DFT results

Formula & Space group & System & Method & Remark & Result \\
\hline
B2 GaIr & - & r2SCAN structure & r2SCAN + Boltzmann transport with a constant relaxation time & this method missed its lab check on Hall coefficients for a constant mean free path; the mean Hall coefficient's sign depends on the scattering that is assumed & ordinary R$_{H}$ (295 K, B → 0) 2.26 ×10⁻¹⁰ m³/C \\
LaAg$_{3}$Al$_{2}$ intermetallic & P6/mmm & r2SCAN structure & HSE06 + Boltzmann transport with a constant relaxation time & the same calculation in r2SCAN missed its lab check on Hall coefficients for a constant mean free path & weak-field ordinary Hall coefficient at 295 K with the magnetic field along the a axis 0.144 ×10⁻¹⁰ m³/C; ordinary Hall resistivity per unit field ρ$_{H}$/B at 295 K for weak B along c (negative for electron-like conduction) 5.38 ×10⁻¹⁰ m³/C; ordinary Hall coefficient R$_{0}$ in the weak-field limit at 295 K, averaged over directions (negative for electron-like carriers) 1.89 ×10⁻¹⁰ m³/C \\